Calculated properties

crystal, symmetry, case, theory, remark, "binding energy of interstitial Ar to the vacancy (positive if they attract, without zero-point energy) [eV]", "binding energy of interstitial Ar to the vacancy (positive if they attract, with zero-point energy from r2SCAN) [eV]"
Mo3Al, Pm-3n, "Ar trapped at a vacancy of Mo, Ar next to 6 Mo and 4 Al", RPBE on rescaled r2SCAN geometries, not checked against measurements, 6.30, 6.33
TiSi, Pnma, "Ar trapped at a vacancy of Si, Ar next to 5 Ti and 2 Si", PBEsol on rescaled r2SCAN geometries, "not checked against measurements; the small cell strains the interstitial, raising its energy", 5.77, 5.78